First-principles data

crystal; symmetry; case; functional; remark; result
trigonal Cu3YAs2; P-3m1, #164; -; HSE06; doubtful: it includes the strain energy of another functional's geometry; energy of formation -0.65 eV/atom
rhombohedral InSc3Se3S3; R3, #146; m/n superlattice, m = 2, n = 2; r2SCAN; doubtful; mean electron mass 0.81 m_e